Calculated properties

According to HSE06, a zirconium-on-hafnium substitution in monoclinic HfO₂ (charge -1, spin 1/2, about C1 symmetry, nucleus: Hf with 7 O at 2.05 to 2.25 Å, 3.57 Å from the atom with the most spin) (remark: hardly checked against measurements for such a metal; the orbital term is left out, and may be large; the isotropic part lacks core polarization) has a ¹⁷⁷Hf A-tensor eigenvalue of smallest magnitude of 7.00 MHz, a ¹⁷⁷Hf HFC principal value A_ii (second largest in magnitude) of 7.42 MHz and a principal component of A(¹⁷⁷Hf) with the largest absolute value of 8.07 MHz.